P substituting for Ir at the Σ3 (111)[1-10] symmetric tilt grain boundary in CsCl-type IrAl, substituting on the most open Ir site, one solute atom per 0.62 nm² | r2SCAN (remark: not checked against measurements) | impurity segregation energy with respect to a substitutional lattice site in bulk IrAl (negative if bound): -2.02 eV